First-principles data

crystal & case & method & remark & reaction threshold energy from thermochemistry at 0 K [eV] \\
\hline
gas-phase reaction e + PO$_{2}$ → PO + O⁺ + 2e & - & r²SCAN-D4//ωB97X-D3(BJ) & not checked against measurements & 19.12 \\
gas-phase dissociative ionization e⁻ + Sn(allyl)2 → Sn(allyl)⁺ + allyl + 2 e⁻ & - & B2GP-PLYP-D3(BJ)//ωB97X-D3(BJ) & not checked against measurements & 8.17 \\
gas-phase dissociative electron attachment e⁻ + BMe(OEt) → BMe + OEt⁻ & - & B2GP-PLYP-D3(BJ)//ωB97X-D3(BJ) & not checked against measurements & 3.15 \\
the gas-phase ion-pair formation e⁻ + HNEt2 → NEt2⁺ (rearranged) + H⁻ + e⁻ & parent molecule: diethylamine & CCSD(T)//ωB97X-D3(BJ) & not checked against measurements & 8.36 \\
gas-phase reaction e + HONO → NO$_{2}$ + H⁺ + 2e & parent molecule: nitrous acid & ωB97M-V//ωB97X-D3(BJ) & - & 16.80 \\
gas-phase ion-pair formation e⁻ + Zn(OtBu) → Zn⁺ + OtBu⁻ + e⁻ & - & B2GP-PLYP-D3(BJ)//ωB97X-D3(BJ) & not checked against measurements & 8.82 \\
electron-impact ion-pair formation from gas-phase C$_{2}$HCl$_{3}$ giving CHClCCl⁺ and Cl⁻ & parent molecule: trichloroethylene & PBE0-D3(BJ)//ωB97X-D3(BJ) & not checked against measurements & 8.96 \\
fragmentation of gaseous B(CF$_{3}$)Cl$_{2}$ into BCl$_{2}$ and CF$_{3}$⁻ upon electron capture & - & CCSD(T)//ωB97X-D3(BJ) & not checked against measurements & 2.54 \\